First-principles data

GaEr3S6 (Cmc2_1, orthorhombic) by DFT (r2SCAN) => CBM effective mass 0.89 m_e